Cd5ZnS4Te2 (Cm) by DFT (PBEsol) → directionally averaged hole effective mass (harmonic mean) 0.223 mₑ, polycrystalline shear modulus in the Voigt-Reuss-Hill approximation 17.24 GPa, polycrystalline Young's modulus (Hill) 46.79 GPa, largest normal-mode wavenumber at the simulation cell's Brillouin-zone center 297.5 1/cm, Poisson's ratio (Voigt–Reuss–Hill average) 0.357, polycrystalline longitudinal sound velocity 3.841 km/s